Calculations on Te₄Ti₅ (space group I4/m) with r2SCAN yield a DOS at the Fermi level (SOC included) of 0.52 per eV per atom.